Simulation summary

crystal, system, method, remark, result
ZnO (P63mc) with P on 6.25% of the Zn sites (2.6×10²¹ cm⁻³), "periodic array of neutral dopants, at the undoped r2SCAN lattice, site symmetry m, no spin-orbit coupling", TASK on r²SCAN geometries, not checked against measurements; one dopant per cell can't show mixed charge states, free-electron density normalized to the dopant density (n/N_dop) 1
Zn2SnO4 (P4122) with H on 3.12% of the O sites (1.5×10²¹ cm⁻³), "periodic array of neutral dopants, site beside 3 Zn and 1 Sn, at the undoped r2SCAN lattice, site symmetry 1, no spin-orbit coupling", r2SCAN meta-GGA, not checked against measurements, free-electron density normalized to the dopant density (n/N_dop) 1
"Sn-substituted InN (P63mc, In-site dopant fraction 6.25%, dopant concentration 2.0×10²¹ cm⁻³)", "without spin-orbit coupling, periodic arrangement of neutral dopant atoms, undoped bulk r2SCAN cell dimensions", HSE06 on r²SCAN geometries, not checked against measurements, free-electron density normalized to the dopant density (n/N_dop) 1; computed host bandgap before doping 0.668 eV